With AM05, we obtain for TiW intermetallic (P42/mmc) (remark: doubtful: it includes the strain energy of another functional's geometry) a total-energy difference E − E(ordered Fd-3m) of 4.372 meV per atom.